Calculated properties

## β-SiC, Mn incorporated on the Si sublattice (Mn(Si)), net spin 3 μB at charge 0 and 4 μB at charge -1
r2SCAN results
remark: such values missed their lab check
E_rel (q = 0, from the q = -1 geometry): 0.31 eV
electron–phonon coupling strength (Huang–Rhys factor) in charge state 0, from the geometry of charge state -1: 4.6
effective vibrational quantum ħΩ at charge 0 along the generalized coordinate Q between charge states 0 and -1: 59 meV
E_rel (q = -1, from the q = 0 geometry): 0.33 eV
electron–phonon coupling strength (Huang–Rhys factor) in charge state -1, from the geometry of charge state 0: 4.7
effective vibrational quantum ħΩ at charge -1 along the generalized coordinate Q between charge states 0 and -1: 62 meV

## InGaZnO4 (P2/m), interstitial F next to interstitial F, with its cations ordered, net spin 0 μB at charge 0 and 1 μB at charge -1, in a metastable form at charge 0
r2SCAN results
remark: it has rearranged away from the named sites; one charge is never the lowest (negative U); from an extrapolated curve; such values missed their lab check
E_rel (q = 0, from the q = -1 geometry): 0.73 eV
E_rel (q = -1, from the q = 0 geometry): 5.04 eV

## ordered Hf₀.₅Zr₀.₅O₂ (Pc, #7), pair made of a H interstitial and a vacancy on the O sublattice (Hᵢ–V(O)), on the O site with 2 Hf + 1 Zr neighbours at a mean 2.11 Å, net spin 1 μB at charge +2 and 0 μB at charge +1, in a metastable form at charge +2
DD-r²SCAN results
remark: one charge is never the lowest (negative U); the pair isn't bound at some charges; such values missed their lab check
E_rel (q = +2, from the q = +1 geometry): 0.92 eV

## α-Ge, S–vacancy pair (V(Ge)–S(Ge)), net spin 0 μB at charge 0 and 1 μB at charge -1
HSE06 results
remark: the spin is unsure; depends on the cell's size; such values missed their lab check
E_rel (q = 0, from the q = -1 geometry): 0.06 eV
electron–phonon coupling strength (Huang–Rhys factor) in charge state 0, from the geometry of charge state -1: 6.9
effective vibrational quantum ħΩ at charge 0 along the generalized coordinate Q between charge states 0 and -1: 9 meV
E_rel (q = -1, from the q = 0 geometry): 0.09 eV
electron–phonon coupling strength (Huang–Rhys factor) in charge state -1, from the geometry of charge state 0: 11
effective vibrational quantum ħΩ at charge -1 along the generalized coordinate Q between charge states 0 and -1: 9 meV

## wurtzite GaN (P6₃mc, #186), pair made of S incorporated on the N sublattice and F incorporated on the N sublattice (S(N)–F(N)), net spin 0 μB at charge +3 and 1 μB at charge +2, in a metastable form at charge +3
HSE06 results
remark: one charge is never the lowest (negative U); the pair isn't bound at some charges; from an extrapolated curve; such values missed their lab check
E_rel (q = +2, from the q = +3 geometry): 1.18 eV

## monoclinic HfO2 (P21/c), Sc on Hf's site next to a vacancy of O, on the O site with 4 Hf neighbours at a mean 2.20 Å, net spin 0 μB at charge -1 and 1 μB at charge -2
HISS results
remark: the pair isn't bound at some charges; such values missed their lab check
E_rel (q = -1, from the q = -2 geometry): 0.82 eV
electron–phonon coupling strength (Huang–Rhys factor) in charge state -1, from the geometry of charge state -2: 21
effective vibrational quantum ħΩ at charge -1 along the generalized coordinate Q between charge states -1 and -2: 30 meV
effective vibrational quantum ħΩ at charge -2 along the generalized coordinate Q between charge states -1 and -2: 29 meV

## β-Si₃N₄, pair made of P incorporated on the Si sublattice and Ge incorporated on the Si sublattice (P(Si)–Ge(Si)), net spin 0 μB at charge -1 and 1 μB at charge -2, in a metastable form at charge -2
r2SCAN results
remark: it has rearranged away from the named sites; one charge is never the lowest (negative U); from an extrapolated curve; such values missed their lab check
E_rel (q = -2, from the q = -1 geometry): 1.13 eV
electron–phonon coupling strength (Huang–Rhys factor) in charge state -2, from the geometry of charge state -1: 27

## bixbyite In₂O₃ (Ia3̄, #206), N incorporated on the O sublattice (N(O)), net spin 2 μB at charge +3 and 1 μB at charge +2
HSE06 results
remark: such values missed their lab check
E_rel (q = +3, from the q = +2 geometry): 1.28 eV
electron–phonon coupling strength (Huang–Rhys factor) in charge state +3, from the geometry of charge state +2: 43
effective vibrational quantum ħΩ at charge +3 along the generalized coordinate Q between charge states +3 and +2: 26 meV
effective vibrational quantum ħΩ at charge +2 along the generalized coordinate Q between charge states +3 and +2: 28 meV

## β-Ga₂O₃, O self-interstitial (Oᵢ), net spin 0 μB at charge 0 and 1 μB at charge -1, in a metastable form at charge 0
r2SCAN results
remark: one charge is never the lowest (negative U); such values missed their lab check
E_rel (q = 0, from the q = -1 geometry): 2.12 eV

## anatase TiO2 (I41/amd), Mn on Ti's site, net spin 4 μB at charge -1 and 5 μB at charge -2
HISS results
remark: such values missed their lab check
E_rel (q = -1, from the q = -2 geometry): 1.42 eV
electron–phonon coupling strength (Huang–Rhys factor) in charge state -1, from the geometry of charge state -2: 25
effective vibrational quantum ħΩ at charge -1 along the generalized coordinate Q between charge states -1 and -2: 53 meV
E_rel (q = -2, from the q = -1 geometry): 1.49 eV
electron–phonon coupling strength (Huang–Rhys factor) in charge state -2, from the geometry of charge state -1: 34
effective vibrational quantum ħΩ at charge -2 along the generalized coordinate Q between charge states -1 and -2: 39 meV

## cassiterite (SnO₂), C incorporated on the O sublattice (C(O)), net spin 1 μB at charge +5 and 0 μB at charge +4, in a metastable form at charge +5
HISS results
remark: it has rearranged away from the named sites; one charge is never the lowest (negative U); the same atoms are lower as another defect; a lower electronic state was found; an unsure charge correction; such values missed their lab check
E_rel (q = +5, from the q = +4 geometry): 2.04 eV
electron–phonon coupling strength (Huang–Rhys factor) in charge state +5, from the geometry of charge state +4: 74
effective vibrational quantum ħΩ at charge +5 along the generalized coordinate Q between charge states +5 and +4: 25 meV
E_rel (q = +4, from the q = +5 geometry): 1.71 eV
electron–phonon coupling strength (Huang–Rhys factor) in charge state +4, from the geometry of charge state +5: 47
effective vibrational quantum ħΩ at charge +4 along the generalized coordinate Q between charge states +5 and +4: 33 meV

## c-Si, substitutional Nb (Nb(Si))
DD-RSH-CAM results
relaxation energy E_rel (hole capture, initial charge -1): 0.12 eV
average phonon energy ⟨ħω⟩ for hole trapping at a defect of charge -1: 39 meV
lower bound on the electron–phonon coupling strength (Huang–Rhys S) for hole capture at defect charge -1: 3.1
classical hole capture barrier (q = -1): 0.58 eV
luminescence peak if a centre of charge -1 captures a hole radiatively: 0.52 eV

## cubic Y2O3 (Ia-3), Hf on Y's site, on the Y site with 6 O neighbours at a mean 2.28 Å, net spin 0 μB at charge +1 and 1 μB at charge 0, in a metastable form at charge +1
HSE06 results
remark: such values missed their lab check
E_rel (q = +1, from the q = 0 geometry): 1.33 eV
electron–phonon coupling strength (Huang–Rhys factor) in charge state +1, from the geometry of charge state 0: 35
effective vibrational quantum ħΩ at charge +1 along the generalized coordinate Q between charge states +1 and 0: 33 meV
effective vibrational quantum ħΩ at charge 0 along the generalized coordinate Q between charge states +1 and 0: 32 meV

## BN (F4̄3m, #216), Ti incorporated on the B sublattice (Ti(B)), net spin 0 μB at charge +1 and 1 μB at charge 0
HSE06 results
remark: such values missed their lab check
E_rel (q = +1, from the q = 0 geometry): 0.51 eV
electron–phonon coupling strength (Huang–Rhys factor) in charge state +1, from the geometry of charge state 0: 4.2
effective vibrational quantum ħΩ at charge +1 along the generalized coordinate Q between charge states +1 and 0: 110 meV
E_rel (q = 0, from the q = +1 geometry): 0.53 eV
electron–phonon coupling strength (Huang–Rhys factor) in charge state 0, from the geometry of charge state +1: 4.3
effective vibrational quantum ħΩ at charge 0 along the generalized coordinate Q between charge states +1 and 0: 112 meV

## cuprite (Cu₂O), H interstitial (Hᵢ), net spin 0 μB at charge +1 and 1 μB at charge 0, in a metastable form at charge +1
r2SCAN results
remark: such values missed their lab check
E_rel (q = +1, from the q = 0 geometry): 0.08 eV
electron–phonon coupling strength (Huang–Rhys factor) in charge state +1, from the geometry of charge state 0: 3.6
effective vibrational quantum ħΩ at charge +1 along the generalized coordinate Q between charge states +1 and 0: 14 meV
E_rel (q = 0, from the q = +1 geometry): 0.08 eV
electron–phonon coupling strength (Huang–Rhys factor) in charge state 0, from the geometry of charge state +1: 3.7
effective vibrational quantum ħΩ at charge 0 along the generalized coordinate Q between charge states +1 and 0: 13 meV

## zinc-blende GaAs (F-43m), Be on Ga's site next to a vacancy of As, net spin 1 μB at charge +1 and 0 μB at charge 0, in a metastable form at charge +1 and 0
r2SCAN results
remark: one charge is never the lowest (negative U); one charge would lose its carrier to a band; from an extrapolated curve; such values missed their lab check
E_rel (q = +1, from the q = 0 geometry): 0.60 eV

## quartz (SiO₂) (P3₂21, #154), pair made of a Li interstitial and Mg incorporated on the Si sublattice (Liᵢ–Mg(Si)), net spin 2 μB at charge +1 and 1 μB at charge 0
r2SCAN results
remark: the spin is unsure; such values missed their lab check
E_rel (q = +1, from the q = 0 geometry): 0.56 eV
electron–phonon coupling strength (Huang–Rhys factor) in charge state +1, from the geometry of charge state 0: 9.2
effective vibrational quantum ħΩ at charge +1 along the generalized coordinate Q between charge states +1 and 0: 35 meV
E_rel (q = 0, from the q = +1 geometry): 0.69 eV
electron–phonon coupling strength (Huang–Rhys factor) in charge state 0, from the geometry of charge state +1: 11
effective vibrational quantum ħΩ at charge 0 along the generalized coordinate Q between charge states +1 and 0: 41 meV

## rock-salt MgO, C incorporated on the O sublattice (C(O)), net spin 0 μB at charge +6 and 1 μB at charge +5
HISS results
remark: it has rearranged away from the named sites; one charge is never the lowest (negative U); an unsure charge correction; such values missed their lab check
E_rel (q = +6, from the q = +5 geometry): 2.55 eV
electron–phonon coupling strength (Huang–Rhys factor) in charge state +6, from the geometry of charge state +5: 36
effective vibrational quantum ħΩ at charge +6 along the generalized coordinate Q between charge states +6 and +5: 68 meV
E_rel (q = +5, from the q = +6 geometry): 2.35 eV
electron–phonon coupling strength (Huang–Rhys factor) in charge state +5, from the geometry of charge state +6: 30
effective vibrational quantum ħΩ at charge +5 along the generalized coordinate Q between charge states +6 and +5: 75 meV

## cubic Sc₂O₃, F incorporated on the O sublattice (F(O)), net spin 0 μB at charge +1 and 1 μB at charge 0
DD-r²SCAN results
remark: such values missed their lab check
E_rel (q = +1, from the q = 0 geometry): 1.41 eV
electron–phonon coupling strength (Huang–Rhys factor) in charge state +1, from the geometry of charge state 0: 29
effective vibrational quantum ħΩ at charge +1 along the generalized coordinate Q between charge states +1 and 0: 44 meV
effective vibrational quantum ħΩ at charge 0 along the generalized coordinate Q between charge states +1 and 0: 42 meV
emission linewidth at 0 K for hole capture by the 0 charge state: 0.64 eV

## zinc-blende ZnSe, As incorporated on the Se sublattice (As(Se)), net spin 0 μB at charge +1 and 1 μB at charge 0
DD-r²SCAN results
remark: such values missed their lab check
E_rel (q = 0, from the q = +1 geometry): 2.44 eV

## wurtzite AlN (P6₃mc, #186), pair made of a vacancy on the Al sublattice and Mg incorporated on the Al sublattice (V(Al)–Mg(Al)), net spin 2 μB at charge 0 and 3 μB at charge -1
DD-r²SCAN results
remark: the spin is unsure; may be a broken-symmetry spin state; such values missed their lab check
E_rel (q = 0, from the q = -1 geometry): 0.73 eV
electron–phonon coupling strength (Huang–Rhys factor) in charge state 0, from the geometry of charge state -1: 11
effective vibrational quantum ħΩ at charge 0 along the generalized coordinate Q between charge states 0 and -1: 55 meV
E_rel (q = -1, from the q = 0 geometry): 0.54 eV
electron–phonon coupling strength (Huang–Rhys factor) in charge state -1, from the geometry of charge state 0: 8.3
effective vibrational quantum ħΩ at charge -1 along the generalized coordinate Q between charge states 0 and -1: 51 meV

## cubic BAs (F-43m), Ti on B's site, net spin 0 μB at charge +1 and 1 μB at charge 0, in a metastable form at charge 0
r2SCAN results
remark: it has rearranged away from the named sites; such values missed their lab check
E_rel (q = +1, from the q = 0 geometry): 0.21 eV
electron–phonon coupling strength (Huang–Rhys factor) in charge state +1, from the geometry of charge state 0: 11
effective vibrational quantum ħΩ at charge +1 along the generalized coordinate Q between charge states +1 and 0: 18 meV
E_rel (q = 0, from the q = +1 geometry): 0.14 eV
electron–phonon coupling strength (Huang–Rhys factor) in charge state 0, from the geometry of charge state +1: 9.9
effective vibrational quantum ħΩ at charge 0 along the generalized coordinate Q between charge states +1 and 0: 14 meV

## rhombohedral AlLaO₃, vacancy on the Al sublattice (V(Al)), net spin 3 μB at charge +2 and 2 μB at charge +1
DD-r²SCAN results
remark: the same atoms are lower as another defect; the spin is unsure; from an extrapolated curve; such values missed their lab check
E_rel (q = +2, from the q = +1 geometry): 1.23 eV
electron–phonon coupling strength (Huang–Rhys factor) in charge state +2, from the geometry of charge state +1: 41

## HfSiO4 (I41/amd), Sn on Hf's site, net spin 0 μB at charge 0 and 1 μB at charge -1
DD-r²SCAN results
remark: one charge is never the lowest (negative U); such values missed their lab check
E_rel (q = 0, from the q = -1 geometry): 1.50 eV
electron–phonon coupling strength (Huang–Rhys factor) in charge state 0, from the geometry of charge state -1: 27
effective vibrational quantum ħΩ at charge 0 along the generalized coordinate Q between charge states 0 and -1: 51 meV
E_rel (q = -1, from the q = 0 geometry): 1.53 eV
electron–phonon coupling strength (Huang–Rhys factor) in charge state -1, from the geometry of charge state 0: 29
effective vibrational quantum ħΩ at charge -1 along the generalized coordinate Q between charge states 0 and -1: 47 meV

## hexagonal La₂O₃ (P3̄m1, #164), N incorporated on the O sublattice (N(O)), net spin 1 μB at charge 0 and 0 μB at charge -1
r2SCAN results
remark: such values missed their lab check
E_rel (q = 0, from the q = -1 geometry): 0.79 eV
electron–phonon coupling strength (Huang–Rhys factor) in charge state 0, from the geometry of charge state -1: 25
effective vibrational quantum ħΩ at charge 0 along the generalized coordinate Q between charge states 0 and -1: 24 meV
E_rel (q = -1, from the q = 0 geometry): 0.82 eV
electron–phonon coupling strength (Huang–Rhys factor) in charge state -1, from the geometry of charge state 0: 26
effective vibrational quantum ħΩ at charge -1 along the generalized coordinate Q between charge states 0 and -1: 25 meV

## C (Fd-3m), Sc on C's site, net spin 1 μB at charge 0 and 0 μB at charge -1
r2SCAN results
remark: such values missed their lab check
E_rel (q = 0, from the q = -1 geometry): 0.45 eV
electron–phonon coupling strength (Huang–Rhys factor) in charge state 0, from the geometry of charge state -1: 13
effective vibrational quantum ħΩ at charge 0 along the generalized coordinate Q between charge states 0 and -1: 34 meV
E_rel (q = -1, from the q = 0 geometry): 0.38 eV
electron–phonon coupling strength (Huang–Rhys factor) in charge state -1, from the geometry of charge state 0: 16
effective vibrational quantum ħΩ at charge -1 along the generalized coordinate Q between charge states 0 and -1: 23 meV

## GaSb-I, vacancy on the Sb sublattice (V(Sb)), net spin 0 μB at charge +1 and 1 μB at charge 0
HSE06 results
remark: one charge is never the lowest (negative U); such values missed their lab check
E_rel (q = +1, from the q = 0 geometry): 0.38 eV
E_rel (q = 0, from the q = +1 geometry): 0.31 eV

## zinc-blende GaP (F4̄3m, #216), Ga self-interstitial (Gaᵢ), net spin 1 μB at charge +2 and 0 μB at charge +1, in a metastable form at charge +1
r2SCAN results
remark: such values missed their lab check
E_rel (q = +2, from the q = +1 geometry): 0.10 eV
electron–phonon coupling strength (Huang–Rhys factor) in charge state +2, from the geometry of charge state +1: 2.9
effective vibrational quantum ħΩ at charge +2 along the generalized coordinate Q between charge states +2 and +1: 32 meV
E_rel (q = +1, from the q = +2 geometry): 0.10 eV
electron–phonon coupling strength (Huang–Rhys factor) in charge state +1, from the geometry of charge state +2: 2.8
effective vibrational quantum ħΩ at charge +1 along the generalized coordinate Q between charge states +2 and +1: 32 meV

## wurtzite BeO, B incorporated on the Be sublattice (B(Be)), net spin 1 μB at charge 0 and 0 μB at charge -1
HISS results
remark: one charge is never the lowest (negative U); such values missed their lab check
E_rel (q = 0, from the q = -1 geometry): 2.70 eV
electron–phonon coupling strength (Huang–Rhys factor) in charge state 0, from the geometry of charge state -1: 30
effective vibrational quantum ħΩ at charge 0 along the generalized coordinate Q between charge states 0 and -1: 87 meV
E_rel (q = -1, from the q = 0 geometry): 2.65 eV
electron–phonon coupling strength (Huang–Rhys factor) in charge state -1, from the geometry of charge state 0: 25
effective vibrational quantum ħΩ at charge -1 along the generalized coordinate Q between charge states 0 and -1: 101 meV

## tetragonal TiSrO₃, Au incorporated on the Ti sublattice (Au(Ti)), net spin 1 μB at charge -2 and 0 μB at charge -3
DD-r²SCAN results
remark: one charge is never the lowest (negative U); depends on the cell's size; may include a distortion of the host itself; such values missed their lab check
E_rel (q = -2, from the q = -3 geometry): 1.55 eV
E_rel (q = -3, from the q = -2 geometry): 1.81 eV